First-principles data

## RhNiAgIn3 (Amm2), ε_biax = +1% in the (001) plane
GGA-PBEsol results
density of states within about 0.2 eV of the Fermi level: 0.434 states/eV per atom
mean in-plane stress, positive in tension: 1.875 GPa

## CuO (P4_2/mmc), +2.25% equibiaxial strain in (110), other strain components zero
GGA-PBEsol results
density of states within about 0.2 eV of the Fermi level: 0.561 states/eV per atom
mean Fermi velocity: 2.974 10⁵ m/s
energy relative to the unstrained cell: 11.20 meV/atom
mean in-plane stress, positive in tension: 8.288 GPa

## B2 RuGa (Pm-3m)
r²SCAN results
density of states within about 0.2 eV of the Fermi level: 0.842 states/eV per atom
mean Fermi velocity: 5.070 10⁵ m/s

## TaWN2 (P-6m2), ε_biax = -2.4% in the (0001) plane
r²SCAN results
density of states within about 0.2 eV of the Fermi level: 0.372 states/eV per atom
mean Fermi velocity: 6.014 10⁵ m/s
energy relative to the unstrained cell: 30.00 meV/atom
mean in-plane stress, positive in tension: -20.06 GPa